Computed values

gas-phase dissociative electron attachment e⁻ + Zr(MeCp)(OMe) → Zr(MeCp) + OCH3⁻ / r²SCAN-D4//ωB97X-D3(BJ) (remark: not checked against measurements; a ground state's spin is unsure) / thermochemical onset at 0 K: 3.59 eV
gas-phase dissociative electron attachment e⁻ + TiCpH2 → TiH2⁻ + Cp / B2GP-PLYP-D3(BJ)//ωB97X-D3(BJ) (remark: not checked against measurements; a ground state's spin is unsure) / thermochemical onset at 0 K: 3.72 eV
the gas-phase dissociative electron attachment e⁻ + CoF2(NH2) → CoF(NH2) + F⁻ / B2GP-PLYP-D3(BJ)//ωB97X-D3(BJ) (remark: not checked against measurements) / thermochemical onset at 0 K: -0.12 eV
the gas-phase dissociative electron attachment e⁻ + GaMe2(OAc) → GaMe2 + OAc⁻ / PBE0-D3(BJ)//ωB97X-D3(BJ) (remark: not checked against measurements) / thermochemical onset at 0 K: 1.77 eV
the gas-phase dissociative electron attachment e⁻ + InMe2I → InMeI⁻ + CH3 / CCSD(T)//ωB97X-D3(BJ) (remark: not checked against measurements) / thermochemical onset at 0 K: 0.33 eV
gas-phase ion-pair formation e⁻ + AlCl2(OtBu) → AlCl2⁻ + OtBu⁺ (rearranged) + e⁻ / ωB97M-V//ωB97X-D3(BJ) (remark: not checked against measurements) / thermochemical onset at 0 K: 8.39 eV
gas-phase DI channel e⁻ + SbCl$_{2}$(NCO) → 2e⁻ + SbCl(NCO)⁺ + Cl / CCSD(T)//ωB97X-D3(BJ) (remark: not checked against measurements) / thermochemical onset at 0 K: 11.50 eV
dissociative electron attachment to gas-phase AlH(SiH$_{3}$) forming SiH$_{3}$⁻ and AlH / ωB97M-V//ωB97X-D3(BJ) (remark: not checked against measurements) / thermochemical onset at 0 K: -0.05 eV
gas-phase dissociative ionization e⁻ + SiMe2(SiH3) → SiMe(SiH3) + CH3⁺ + 2 e⁻ / B2GP-PLYP-D3(BJ)//ωB97X-D3(BJ) (remark: not checked against measurements) / thermochemical onset at 0 K: 12.63 eV
gas-phase dissociative electron attachment e⁻ + C6F5 → C6F4⁻ (SMILES Fc1c#cc(F)c(F)c1F) + F, parent molecule: pentafluorophenyl radical / ωB97M-V//ωB97X-D3(BJ) (remark: not checked against measurements) / thermochemical onset at 0 K: 1.77 eV
the gas-phase dissociative ionization e⁻ + ZrCl2Br → ZrCl2 + Br⁺ + 2 e⁻ / r²SCAN-D4//ωB97X-D3(BJ) (remark: not checked against measurements) / thermochemical onset at 0 K: 16.46 eV
gas-phase dissociative electron attachment e⁻ + HfCp(NH2) → HfCp + NH2⁻ / PBE0-D3(BJ)//ωB97X-D3(BJ) (remark: not checked against measurements) / thermochemical onset at 0 K: 3.87 eV
gas-phase reaction e + Hf(NCO)$_{3}$ → NCO⁺ + Hf(NCO)$_{2}$ + 2e / B2GP-PLYP-D3(BJ)//ωB97X-D3(BJ) (remark: not checked against measurements) / thermochemical onset at 0 K: 17.16 eV
dissociative ionization of gaseous Au(OH) to Au + OH⁺ + 2 e⁻ by electron impact / CCSD(T)//ωB97X-D3(BJ) (remark: not checked against measurements) / thermochemical onset at 0 K: 15.30 eV
dissociative electron attachment to gas-phase Zn(SiCl$_{3}$)Cl forming SiCl$_{3}$⁻ and ZnCl / r²SCAN-D4//ωB97X-D3(BJ) (remark: not checked against measurements) / thermochemical onset at 0 K: 0.19 eV
gas-phase dissociative electron attachment e⁻ + InMe2(NEtMe) → InMe(NEtMe) + CH3⁻ / r²SCAN-D4//ωB97X-D3(BJ) (remark: not checked against measurements) / thermochemical onset at 0 K: 2.53 eV